r2SCAN+rVV10 predicts that AgAsK4Se in R3m has a bulk modulus of 19 GPa.

r2SCAN meta-GGA predicts that LiMg2Zn3 in P6_3/mmc has a bulk modulus of 59 GPa.

r2SCAN meta-GGA predicts that Tm6MgS8 in Fm-3m has a bulk modulus of 96 GPa.

r2SCAN+rVV10 gives LiHgI3 in P1 a bulk modulus of 13 GPa.

r2SCAN meta-GGA gives Si3Y in P-6m2 a bulk modulus of 86 GPa.

r2SCAN+rVV10 predicts that O16ReVW2Zr2 in P-1 has a bulk modulus of 65 GPa.

r2SCAN meta-GGA predicts that Al2Si4W3 in C2 has a bulk modulus of 215 GPa.

r2SCAN+rVV10 predicts that Al2BiAs in I-42d has a bulk modulus of 60 GPa.

r2SCAN meta-GGA predicts that AlLa2Rh2 in C2/c has a bulk modulus of 89 GPa.

r2SCAN+rVV10 gives Nd5Zn4Cl2 in I4/mmm a bulk modulus of 58 GPa.

r2SCAN+rVV10 predicts that ZnInF3 in Pm-3m has a bulk modulus of 90 GPa.

r2SCAN meta-GGA gives AlF5Mg in C2/c a bulk modulus of 62 GPa.